Calculated properties

Calculations on FrCdCl3 (Pm-3m) (+2.25% shear strain between [110] and [001]) with DFT-PBEsol yield an energy relative to the unstrained cell of 0.639 meV/atom and a shear stress of 0.324 GPa. With DFT (r2SCAN), we obtain for Ca4N2HCl (R-3m) a lowest optical phonon at the zone centre (negative if imaginary) of 68.22 cm⁻¹, a mean electronic relative permittivity of 4.529, a long-wavelength refractive index (mean over directions) of 2.128 and a birefringence (extraordinary less ordinary index) of -0.060.